First-principles data

Within RPBE//r2SCAN+rVV10, the reaction Cu* + CO(g) → Cu(CO)* at a top Cu atom (originally bonded to 3 Br) on CuBr (110) surface (1.78 nm² cell) (remark: not checked against measurements; the whole slab distorted, so it may not be the real surface) is found to have a reaction energy of the ligand's uptake of -0.66 eV.
The reaction Al-O + NH3 → Al-NH2 + H-O of one molecule with one Al-O bond in amorphous Al3O3N (at one 1.98 Å bond picked as typical, with the attacked Al bonded to 3 O and 2 N, and the leaving O to 3 Al at angles of 88° and 123° to the bond) was studied in rev-vdW-DF2 on r2SCAN+rVV10 geometries (remark: barely checked against measurements; a learned potential made the glass; other bonds change too; probably about 0.2 eV too low, to judge by coupled cluster on molecules; the search is unsure in glasses with a metal), where its energy of the transition state with respect to the separated reactants (free molecule and glass) equals 3.15 eV.